First-principles data

With PET-OMAD-S (machine-learned potential), we obtain for zinc-blende BeTe a cell volume per atom of 22 A^3/atom.
Calculations on ZrSiC2 in P63mc with r2SCAN+rVV10 yield a cell volume per atom of 13 A^3/atom.